First-principles data

film of cubic BeSe (110) on tetragonal CuAlS2 (110)
functional: r2SCAN+rVV10 with dielectric-dependent hybrid r2SCAN band edges
remark: this method missed its lab check
conduction offset (film less substrate): 0.13 eV

NbNi3 on 6H-SiC(000-1)
functional: DFT-r2SCAN
interface energy: 1.60 J/m²

tetragonal TiAlN2 (001) [rock salt (100)] on top of kesterite-type Cu2ZnGeTe4 (001)
functional: r2SCAN+rVV10
shortest distance across: 2.03 Å
interface dipole: -3.37 eV

Cd on GaSb (001)
functional: r2SCAN with HSE06 band edges
remark: this method failed a lab check: a barrier's change between two contacts on one III–V crystal; this method failed a lab check: a barrier's change between two nitrides or other such compounds on Si or Ge
electron barrier: 0.54 eV
hole barrier: 0.00 eV

film of Cu3Au (111) on SiO2 (0001) (quartz structure)
functional: r2SCAN+rVV10
remark: this method failed a lab check: a work of adhesion's change between two substrates
work of separation: 0.32 J/m²
work of adhesion (at most twice the metal's surface energy): 0.32 J/m²
contact angle: 143 degrees

cubic CdSe (110) on top of monoclinic Lu2SiO5 (10-1)
functional: r2SCAN+rVV10
work of separation: 0.48 J/m²
shortest distance across: 2.21 Å
interface dipole: -0.22 eV

crystalline Ta on top of a-ZrO2
functional: DFT-r2SCAN
remark: a learned potential made the glass; this method failed its lab check
effective work function: 3.583 eV

TiRh3 on F-terminated diamond (001)
functional: r2SCAN with HSE06 band edges
remark: this method failed its lab check
electron barrier: 0.95 eV
hole barrier: 4.34 eV

film of trigonal Ge2As2Te5 (0001) on cubic SrF2 (111)
functional: r2SCAN+rVV10 with HSE06 band edges
valence offset (film less substrate): 4.64 eV
conduction offset (film less substrate): -3.98 eV

Ta3Sn on AlN (000-1)
functional: r2SCAN with HSE06 band edges
remark: this method failed its lab check
electron barrier: 2.67 eV
hole barrier: 2.94 eV

cubic Laves phase HfMo2 (100) on top of cubic MnS (100)
functional: r2SCAN+rVV10
shortest distance across: 2.50 Å
interface dipole: -0.22 eV

Hf2Ni on α-Ga2O3 (0001)
functional: r2SCAN with HSE06 band edges
remark: this method failed its lab check
electron barrier: -0.22 eV
hole barrier: 4.84 eV

RuO2 on c-BN (001)
functional: DFT-r2SCAN
interface energy: -1.36 J/m²

orthorhombic TiGe2 (111) on top of B2 PrHg (100)
functional: r2SCAN+rVV10
work of separation: 2.78 J/m²
shortest distance across: 2.87 Å
contact potential: 1.24 eV

Nb3Pd on top of a-HfSiO4
functional: r2SCAN with HSE06 band edges
remark: a learned potential made the glass; doubtful
hole barrier: 4.521 eV

tetragonal SnO (001) on top of hexagonal ZnO (11-20)
functional: r2SCAN+rVV10
work of separation: 0.79 J/m²
shortest distance across: 2.70 Å
interface dipole: -1.16 eV